Computed values

amorphous HfO2 surface with an OH density of 6.7 nm⁻² and chemisorbed O-Ru(C6H6)(chd·H)* formed when Ru(C6H6)(chd) reacts at O-H* with H transferred to the chd ligand, reaction Ru(C6H6)(chd·H)* + H2 → RuH(C6H6)* + chd·H2, 1.19 nm² cell; optB88-vdW//r2SCAN+rVV10 (remark: not checked against measurements; one patch of a glass that a learned potential made; other bonds change too); ΔE_r for forming the adsorbed products from the non-interacting reactants 0.26 eV; ΔE_rxn (separated reactants → separated products) 0.82 eV; byproduct desorption energy, E_des 0.55 eV